Calculated properties

With harmonic transition-state theory on rev-vdW-DF2, we obtain for CH₃OH* decomposition into CH₃* and OH* on the Ru(10-15) surface carrying 0.6 cymene per nm² (1.69 nm² cell, cymene: p-cymene) (remark: this method missed its lab check on clean surfaces' barriers; the search may have missed a lower arrangement of the layer) a 200 °C forward rate constant, log10(k/s⁻¹) of -1.3, a 300 °C forward rate constant, log10(k/s⁻¹) of 1.3, a 400 °C forward rate constant, log10(k/s⁻¹) of 3.2, a log10 of the reverse rate constant in s⁻¹ at 300 °C, per site at unit coverages of -11.7 and a log10 of the unblocked reaction probability per gas-surface encounter at 300 °C (no blocking by the layer) of -7.3. With harmonic transition-state theory on optB88-vdW//rev-vdW-DF2, we obtain for the reaction Rh(CH2CHCHCH2)(Cp)* → Rh(CH2CHCHCH2)* + (Cp)* on Rh(211) precovered with 7.9 O per nm² (1.78 nm² cell) (remark: the same calculation in rev-vdW-DF2 missed its lab check on clean surfaces' barriers; the layer rearranges into a higher form than its reference, and a lower one may exist; the saddle is mainly another motion than the bond's breaking; may be too fast, as any rise to the separated fragments isn't counted) a 200 °C forward rate constant, log10(k/s⁻¹) of 8.7, a 300 °C forward rate constant, log10(k/s⁻¹) of 9.5, a 400 °C forward rate constant, log10(k/s⁻¹) of 10.0 and a log10 of the unblocked reaction probability per gas-surface encounter at 300 °C (no blocking by the layer) of 0.0. With harmonic transition-state theory on optB88-vdW//rev-vdW-DF2, we obtain for NH₂* → NH* + H* on Mo(321) precovered with 14.4 × 10¹⁴ NH cm⁻² (1.11 nm² cell) (remark: the same calculation in rev-vdW-DF2 missed its lab check on clean surfaces' barriers; the barrier may be too high, as the path starts above the reactants' lowest state; the layer rearranges into a higher form than its reference, and a lower one may exist; the search may have missed a lower arrangement of the layer) a 200 °C forward rate constant, log10(k/s⁻¹) of -4.6, a 300 °C forward rate constant, log10(k/s⁻¹) of -1.5, a 400 °C forward rate constant, log10(k/s⁻¹) of 0.6 and a log10 of the reverse rate constant in s⁻¹ at 300 °C, per site at unit coverages of -1.6. With harmonic transition-state theory on rev-vdW-DF2, we obtain for the elementary step IrCl(CO)₃* → IrCl(CO)₂* + CO* on Ir(111) at an Cl precoverage of 6.8 nm⁻² (1.03 nm² cell) (remark: this method missed its lab check on clean surfaces' barriers; the layer rearranges into a higher form than its reference, and a lower one may exist; may be too fast, as any rise to the separated fragments isn't counted) a 200 °C forward rate constant, log10(k/s⁻¹) of 7.8, a 300 °C forward rate constant, log10(k/s⁻¹) of 8.6, a 400 °C forward rate constant, log10(k/s⁻¹) of 9.2 and a log10 of the unblocked reaction probability per gas-surface encounter at 300 °C (no blocking by the layer) of 0.0.